{"formula": "AlPtCoTi", "sg": "F-43m, no. 216", "case": "uniaxial strain ∥ [001]: +2.4%", "xc": "PBEsol", "mean atomic volume [Å^3/atom]": 13.6}
{"formula": "HgCd5S3TeSe2", "sg": "Cm, no. 8", "case": "biaxially strained by -0.8% in the (001) plane", "xc": "SevenNet-0 (machine-learned potential)", "total energy per atom referenced to zero strain [meV per atom]": 0.601, "direction-averaged in-plane stress σip (positive for tension) [GPa]": -0.415}